Computed values

Task: estimate the LDA result for a (010) slab of orthorhombic ZnSe (Pmmn) (film thickness 12.3 Å) (remark: doubtful: it includes the strain energy of another functional's geometry).
Answer: surface energy per unit area 0.30 J m-2
When ZnSe (F-43m) is measured, the surface energy is 0.6 J/m² ((110) face, fracture energy, fracture experiments).

Task: estimate the LDA result for the (11-20) surface of CdHg3ZnTe5 (R3m) (6.8 Å film) (remark: doubtful: it includes the strain energy of another functional's geometry).
Answer: surface energy per unit area 0.29 J m-2

Q: What does PBEsol+DMFT give for neutral V_Fe (4-fold site) in trigonal Fe₆SiGe₂ (P31m) (27-atom simulation cell)?
A: The maximum long-time d-shell magnetic moment in the paramagnetic phase is 1.907 μ_B and the maximum instantaneous local moment of a d shell is 2.351 μ_B.

Q: What does r2SCAN give for hexagonal VRh₃ (P6₃/mmc)?
A: The electronic density of states near the Fermi level (within about 0.4 eV) is 0.712 states/eV per atom.

Task: estimate the HSE06 result for BiAs3Se6 (P21/m).
Answer: computed electronic band gap 1.01 eV

Q: What does BEEF-vdW give for orthorhombic TbIr₂B₂ (Fddd)?
A: The magnetic moment per atom is 1.15 μB/atom.

Task: estimate the PET-OMat-S (machine-learned potential) result for a (101̄0) slab of hexagonal NiWP₂ (P6₃/mmc) (film thickness 14.4 Å).
Answer: surface energy per unit area 1.50 J m-2

Q: What does HSE06 give for neutral V_Cu in trigonal Hf₃AuCu₂Zn₃ (P31m) (27-atom simulation cell)?
A: The electronic density of states near the Fermi level (within about 0.4 eV) is 0.516 states/eV per atom.

Q: What does r2SCAN give for neutral V_Br (2-fold site) in monoclinic K₂RuBr₆ (C2/m) (36-atom simulation cell)?
A: The total magnetic moment per cell is 7 μ_B and the maximum atom-resolved spin moment is 1.365 μ_B.

Q: What does r2SCAN give for rhombohedral SmTlSe₂ (R3̄m)?
A: The magnetic moment per atom is 1.28 μB/atom.

Q: What does r2SCAN give for the (11-20) surface of NiAuIn2 (P-3m1) (4.2 Å film)?
A: The surface energy per unit area is 0.99 J m-2.

Task: estimate the MACE-MPA-0 (machine-learned potential) result for Mg2Zr2Zn (I4/mmm).
Answer: polycrystalline shear modulus in the Voigt-Reuss-Hill approximation 29.95 GPa, polycrystalline Young's modulus (Hill) 77.08 GPa, elastic tensor component C11 93.61 GPa, elastic tensor component C12 36.29 GPa, elastic tensor component C13 52.74 GPa and elastic tensor component C33 72.32 GPa

Task: estimate the PBEsol result for Nb_Zr in cubic BaZrO₃ (Pm3̄m) (1/8 substitution) (remark: doubtful).
Answer: total magnetic moment per cell 0.331 μ_B and maximum atom-resolved spin moment 0.156 μ_B

Q: What does PBEsol give for rhombohedral Ba₂InGa₃O₈ (R3̄m) (remark: doubtful: the cell and its end members may not have kept one structure)?
A: The mixing energy relative to BaIn₂O₄ and BaGa₂O₄ in the Fd3̄m structure is -1.139 meV per atom.

Q: What does HSE06 give for tetragonal Yb₄H₄Br₃Cl (I4mm)?
A: The elastic-constant Debye temperature TD is 157.1 K.

Q: What does PBEsol give for a (001) slab of florenskyite (TiFeP) (film thickness 13.4 Å)?
A: The electronic density of states near the Fermi level (within about 0.2 eV) is 0.816 states/eV per atom, the degree of spin polarisation around EF is -10.56 % and the maximum atom-resolved spin moment is 1.544 μ_B.

Task: estimate the HSEsol result for monoclinic Nb₂MoAl₉ (C2/m).
Answer: electronic density of states near the Fermi level (within about 0.4 eV) 0.119 states/eV per atom, degree of spin polarisation around EF 13.16 % and maximum atom-resolved spin moment 0.546 μ_B

Q: What does LDA give for monoclinic In₅Ga₃TeSe₇ (Pm) (remark: doubtful: it includes the strain energy of another functional's geometry)?
A: The ΔHf is -0.47 eV/atom.

Q: What does r2SCAN give for Pt_Pd (site 1 of 2) in monoclinic NbWPd₂Si₂ (P2₁/m) (1/8 substitution)?
A: The electronic density of states near the Fermi level (within about 0.4 eV) is 0.457 states/eV per atom.

Q: What does PBEsol give for a (100) slab of tetragonal LaCoGeN (P4/nmm) (film thickness 5.7 Å)?
A: The surface energy per unit area is 1.71 J m-2.

Task: estimate the r2SCAN result for the (010) surface of ZrNb2C3 (Immm) (4.5 Å film).
Answer: surface energy per unit area 1.71 J m-2

Task: estimate the r2SCAN result for Zn3In (Cmcm).
Answer: volume 17.6 Å³ per atom

Q: What does PBEsol give for C substituting for B in LaCoBN (P4/nmm) (1 in 8)?
A: The electronic density of states near the Fermi level (within about 0.4 eV) is 0.263 states/eV per atom.

Q: What does PBEsol+DMFT give for tetragonal AlFeNi₂C (P4/mmm)?
A: The maximum long-time d-shell magnetic moment in the paramagnetic phase is 0.721 μ_B, the maximum instantaneous local moment of a d shell is 1.822 μ_B and the quasiparticle mass enhancement 1/Z is 1.944.

Task: estimate the LDA result for Sn_Ga (site 1 of 2) in monoclinic ZnGa₄GeN₆ (Cm) (1/12 substitution) (remark: doubtful: it includes the strain energy of another functional's geometry).
Answer: ΔE_sub 2.99 eV

Q: What does PBEsol give for a film, in (010) orientation, of GaAlN₂ (~8 Å thick, outermost Ga replaced by B)?
A: The ⟨dNN⟩ is 1.740 Å, the thickness t measured between outermost atomic centres is 6.725 Å and the substituent–host nearest-neighbor distance in the film is 1.477 Å.

Q: What does HSE06 give for Ti_Sn in CdSnP₂ chalcopyrite (1/8 substitution)?
A: The ΔE_sub is -0.86 eV.

Q: What does PBEsol+SOC give for a (100) slab of tetragonal BaFeRhAs₂ (I4̄m2) (film thickness 4.0 Å) (remark: doubtful)?
A: The electronic density of states near the Fermi level (within about 0.2 eV) is 0.844 states/eV per atom.

Q: What does rVV10 give for a sheet of WMoS2Te2 (P2/m) (1 layer) (remark: doubtful)?
A: The ionisation energy is 4.48 eV.

Task: estimate the r2SCAN result for In_Sn in orthorhombic Sr₂SnO₄ (Cmce) (1/4 substitution).
Answer: total magnetic moment per cell 1 μ_B and maximum atom-resolved spin moment 0.224 μ_B

Q: What does PBEsol+D3(BJ)+U give for Zn4Se2STe (I-42m) (remark: doubtful: it includes the strain energy of another functional's geometry)?
A: The mixing energy relative to Zn₄Se₃Te and Zn₄S₃Te in the I4̄2m structure is -3.392 meV per atom.

Q: What does r2SCAN give for orthorhombic YScAg₄ (Cmmm)?
A: The cell length a is 5.145 Å, the unit cell dimension b is 9.055 Å and the c is 5.128 Å.